Calculated properties

DFT-PBEsol gives a neutral native sulfur interstitial in monoclinic Li2CoGeS4 (Pc) (32-atom cell, from the pure elements) a defect formation energy of 1.00 eV.
DFT-PBEsol predicts that neutral interstitial hydrogen in orthorhombic PbTi2SnO6 (Amm2) (30-atom cell, from the pure elements) has a defect formation energy of 1.02 eV.
MACE-MPA-0 (machine-learned potential) gives the (10-10) surface of CoNiAs (P-62m) (15.6 Å film) a surface energy of 1.28 J/m2.
hybrid DFT (HSE06) predicts that neutral antisite molybdenum on the lanthanum sublattice in monoclinic La2MoO6 (P21/c) (36-atom cell) has a mean outward shift of the defect site's first shell of neighbours of -0.144 Å and a largest shift of a host atom of 0.495 Å.
hybrid DFT (HSE06) predicts that tetragonal Mg2CdZn2Se5 (1 0 0) (I-4m2) (8.2 Å film) has an electron affinity of 3.57 eV.
r²SCAN+D3(BJ) gives tetragonal Y2GeMoO8 (I-4) a calculated widest gap near the Fermi level of 2.819 eV and a calculated gap between filled and empty levels of 2.819 eV.
rVV10 predicts that a free-standing 2D crystal of monoclinic Pb5S2I6 (C2/m) (1 layer) has a mean electron mass of 0.31 m_e.
HSE06+D3(BJ) gives a free-standing 2D crystal of rhombohedral HfZrTaSe6 (R3) (1 layer) (remark: doubtful: it includes the strain energy of another functional's geometry) an energy of formation of -1.11 eV/atom.
GW (G0W0@r²SCAN) predicts that monoclinic In2Al5As5Sb2 (Cm) has a calculated widest gap near the Fermi level of 1.350 eV and a calculated gap between filled and empty levels of 1.350 eV.
WC gives monoclinic Ta2Nb4MoW5 (Cm) a calculated band gap of 0.00 eV.
PBEsol+D3 predicts that orthorhombic Hg4ZnSe2Te3 (1 0 0) (Imm2) (8.9 Å film) has an electron affinity of 4.18 eV.
SevenNet-l3i5 (machine-learned potential) gives rhombohedral Ti2V2C3N (11-20) (R-3m) (7.4 Å film) a surface energy of 3.07 J/m2.
DFT-PBEsol gives neutral antisite scandium on the manganese sublattice in trigonal ScMnGe (P31m) (27-atom cell, from the pure elements) a defect formation energy of 0.21 eV.
GW (G0W0@PBEsol) predicts that sulfur at the oxygen position (next to 5 Ca and 1 Mg) in orthorhombic Ca3MgO4 (Cmmm) (1 in 16) has a calculated widest gap near the Fermi level of 5.335 eV and a calculated gap between filled and empty levels of 5.335 eV.
hybrid DFT (HSE06) gives orthorhombic FeNi5 (0 1 0) (Cmmm) (5.2 Å film) (remark: doubtful) a work function of 4.16 eV.
r²SCAN+rVV10+SOC predicts that Cd substituting for In (site 2 of 2) in In3Ga2AlAs6 (P2) (1 in 6) (remark: doubtful: it includes the strain energy of another functional's geometry) has a substitution energy of 1.00 eV.
MACE-MPA-0 (machine-learned potential) predicts that hexagonal NaBeP (P-6m2) (remark: without LO-TO splitting) has a top optical phonon of 583 cm-1.
DFT (r2SCAN) predicts that trigonal Ag8Cu (0001) (P-31m) (13.9 Å film) has a mean distance to the nearest neighbour of 2.822 Å, a distance between the film's outermost nuclei of 11.58 Å and a shortest distance between two atoms of 2.814 Å.
DFT (LDA) predicts that tetragonal ordered Cd0.5Zn0.5S (1 1 0) (I-42d) (7.9 Å film) (remark: doubtful: it includes the strain energy of another functional's geometry) has a surface energy of 0.56 J/m2.
hybrid DFT (HSE06) predicts that the (100) surface of In3Ga2Sb5 (I-4m2) (9.0 Å film) has an electron affinity of 3.79 eV.
DFT (r2SCAN) predicts that tetragonal RuAl2 (1 0 1) (I4/mmm) (14.6 Å film) has a work function of 4.38 eV.
HSEsol predicts that Na3LiB4C4 (P-6m2) has a hole mass (harmonic mean over directions) of 0.325 m_e, a shear modulus (Hill average) of 116.5 GPa, a Young's modulus (Hill average) of 277.8 GPa, an elastic constant C11 of 555.5 GPa, an elastic constant C12 of 83.57 GPa and an elastic constant C13 of 0.56 GPa.
r²SCAN+rVV10 gives a neutral Ca vacancy in Ca2MgPt7P3 (I-4m2) (26-atom cell, from the pure elements) a defect formation energy of 4.22 eV.
r²SCAN+D3(BJ) predicts that monoclinic CuSn2As3 (0 1 0) (Cc) (12.4 Å film) has a surface energy of 0.81 J/m2.